crystal; symmetry; case; functional; remark; surface energy γ [J m-2]
tetragonal cesium superoxide(001) surface; -; 10.7 Å thin film; CHGNet 0.3.0 (machine-learned potential); -; 0.1
hexagonal Zr3CoAl3Sn2(10-10) surface; P-62m; 6.0 Å thin film; MACE-MPA-0 (machine-learned potential); -; 1.2
tetragonal LaRhGeO(101) surface; P4/nmm; 11.1 Å thin film; r2SCAN; -; 1.4
Sc4SiPS2; I-4m2; (100) surface, 7.9 Å film; MACE-MPA-0 (machine-learned potential); -; 0.7
hexagonal TaAgS2(10-10) surface; P63/mmc; 11.4 Å thin film; PBEsol; -; 1.1
monoclinic Hf2Co3Si4(001) surface; P21/c; 9.6 Å thin film; r2SCAN-L; doubtful: it includes the strain energy of another functional's geometry; 2.2
monoclinic NiAgCu2Al6(010) surface; Cm; 4.1 Å thin film; LDA; doubtful: it includes the strain energy of another functional's geometry; 1.5
rhombohedral NiAgCu3(11-20) surface; R3m; 6.5 Å thin film; r2SCAN+rVV10; doubtful: it includes the strain energy of another functional's geometry; 1.8
hexagonal UOs2(10-10) surface; P63/mmc; 4.7 Å thin film; BEEF-vdW; doubtful: it includes the strain energy of another functional's geometry; 2.5
orthorhombic NbW3Mo8(010) surface; Cmmm; 4.7 Å thin film; HSE06; doubtful: it includes the strain energy of another functional's geometry; 4.1
CrWCN; P3m1; (11-20) surface, 4.2 Å film; MACE-MPA-0 (machine-learned potential); -; 2.6
perovskite calcium ferrate(IV); Pnma; (100) facet, 10.5 Å thin film; HSE06; doubtful: it includes the strain energy of another functional's geometry; 0.7
hexagonal Zr3Co2Cu3(10-10) surface; P-62m; 5.7 Å thin film; PBEsol; -; 2.3
LiO; Pnma; (001) surface, 9.2 Å film; r2SCAN; -; 1.0
tetragonal CdSnBi2(110) surface; I-42d; 4.7 Å thin film; PBEsol; -; 0.3
monoclinic La3Co2Ga3(010) surface; C2/m; 8.7 Å thin film; PBEsol; -; 1.4